Calculated properties

At the r2SCAN+rVV10 level, Sc7PtBr12 (space group No. 148) shows a saturation magnetic polarisation J_s of 0.022 T. At the r²SCAN level, Nb2LaSrO8 (space group No. 82) shows a saturation magnetic polarisation J_s of 0.068 T and a spin polarization of the density of states at the Fermi level of -100 %. At the r²SCAN level, PdHgLiF6 (space group No. 102) shows a saturation magnetic polarisation J_s of 0.098 T. According to r2SCAN+rVV10, NpPd2K2Se4 (space group No. 12) has a saturation magnetic polarisation J_s of 0.15 T and a spin polarization of the density of states at the Fermi level of 3 %. At the r2SCAN+U level, Ce2Te4O11 (space group No. 15) shows a saturation magnetic polarisation J_s of 0.087 T. According to r²SCAN, NpCe2N2Se2 (space group No. 12) has a saturation magnetic polarisation J_s of 0.38 T and a spin polarization of the density of states at the Fermi level of 100 %. According to r²SCAN, V2TaGe6 (space group No. 21) has a saturation magnetic polarisation J_s of 0.074 T and a spin polarization of the density of states at the Fermi level of 12 %. At the r²SCAN level, NpMnCuS4 (space group No. 74) shows a saturation magnetic polarisation J_s of 0.57 T and a spin polarization of the density of states at the Fermi level of 100 %.